## Cu2ZrGa (Fm-3m)
DFT-r2SCAN results
ρ_calc: 8.10 g/cm3
E_compound − E_competing phases: 61 meV atom⁻¹
cohesive energy: 4.41 eV atom⁻¹
DOS at E_F: 0.28 per eV per atom

## K2Ca(CO3)2 (R-3m)
rev-vdW-DF2 results
ρ_calc: 2.63 g/cm3
E_compound − E_competing phases: -16 meV atom⁻¹
lab value: density = 2.61 g/cm³ (buetschliite)

## TiS (titanium monosulfide) (P6_3/mmc)
r²SCAN+rVV10 results
ρ_calc: 4.52 g/cm3
E_compound − E_competing phases: 66 meV atom⁻¹
cohesive energy: 5.63 eV atom⁻¹
DOS at E_F: 0.69 per eV per atom
lab value: density = 4.46 g/cm³ (hexagonal, theoretical density)

## InGa3Sb4 (P-43m)
r²SCAN+rVV10 results
ρ_calc: 5.62 g/cm3
E_compound − E_competing phases: 14 meV atom⁻¹
cohesive energy: 3.06 eV atom⁻¹

## Ni3RhGa4 (R3)
DFT-r2SCAN results
ρ_calc: 9.07 g/cm3
E_compound − E_competing phases: 40 meV atom⁻¹
cohesive energy: 4.27 eV atom⁻¹
DOS at E_F: 0.58 per eV per atom

## Ca2Au3In4Si2 (Cmmm)
DFT-r2SCAN results
ρ_calc: 7.87 g/cm3
E_compound − E_competing phases: 39 meV atom⁻¹
cohesive energy: 3.53 eV atom⁻¹
DOS at E_F: 0.35 per eV per atom

## La3Hg13 (Amm2)
DFT-r2SCAN results
ρ_calc: 12.07 g/cm3
E_compound − E_competing phases: 22 meV atom⁻¹
cohesive energy: 1.48 eV atom⁻¹
DOS at E_F: 0.53 per eV per atom

## YFe2SiC (Cmcm)
DFT-r2SCAN results
ρ_calc: 5.89 g/cm3
E_compound − E_competing phases: -12 meV atom⁻¹
cohesive energy: 5.59 eV atom⁻¹
DOS at E_F: 0.35 per eV per atom

## Hg3SbI2Cl (Pm)
r²SCAN+rVV10 results
ρ_calc: 6.92 g/cm3
E_compound − E_competing phases: 53 meV atom⁻¹
cohesive energy: 1.66 eV atom⁻¹

## Au3GeP7 (P2_1/m)
DFT-r2SCAN results
ρ_calc: 7.14 g/cm3
E_compound − E_competing phases: 23 meV atom⁻¹
cohesive energy: 3.54 eV atom⁻¹
DOS at E_F: 0.07 per eV per atom

## Ca9Bi3N2 (P-3m1)
DFT-r2SCAN results
ρ_calc: 4.64 g/cm3
E_compound − E_competing phases: 35 meV atom⁻¹
cohesive energy: 3.55 eV atom⁻¹
DOS at E_F: 0.24 per eV per atom

## luzonite Ga0.75Al0.25As (P-43m)
DFT-r2SCAN results
ρ_calc: 4.88 g/cm3
E_compound − E_competing phases: 3 meV atom⁻¹
cohesive energy: 3.44 eV atom⁻¹